Within r²SCAN, the (112) face of Y-Mg-Ag compound Y<sub>4</sub>MgAg<sub>3</sub> (Pmmm) is found to have a surface energy of 1.1 J/m².

Within r²SCAN, the (130) face of Ba-Ni-In compound BaNiIn<sub>2</sub> (Cmcm) (spin-unpolarized) is found to have a surface energy of 0.7 J/m².

Within r²SCAN, the (11-1) face of Ag<sub>2</sub>GeSeS<sub>2</sub> (Cc) (remark: perhaps lowered by a distortion) is found to have a surface energy of 0.3 J/m².

The (100) face of B1 barium oxide was studied in r2SCAN+rVV10, where its surface energy equals 0.5 J/m².